Simulation summary

[r2SCAN meta-GGA] Cr3AlB2 [#25], no spin: volume = 9.8 Å^3/atom
[r2SCAN+D4] (POCl3)(Cl2) [#11]: volume = 28.8 Å^3/atom
[r2SCAN meta-GGA] V3Re3FeSi [R3m]: volume = 13.1 Å^3/atom
[r2SCAN meta-GGA] CaLaAu2Ge2 [P-3m1]: volume = 23.2 Å^3/atom